Calculated properties

Compound & Symmetry & Method & Result \\
\hline
Nb$_2$Mo$_3$ & No. 166 & HSE & density of states N(E) averaged over approximately E$_F$ ± 0.2 eV 0.421 states/eV per atom \\
V$_2$PdAg & No. 123 & MS1 & E$_{form}$ 0.03 eV atom⁻¹ \\
C$_6$H$_{18}$Cr$_2$N$_{12}$ & No. 148 & HSE & maximum spin magnetic moment on a single atom 2.732 μ_B \\
BaInP & P63/mmc & r²SCAN & density of states N(E) averaged over approximately E$_F$ ± 0.2 eV 0.459 states/eV per atom \\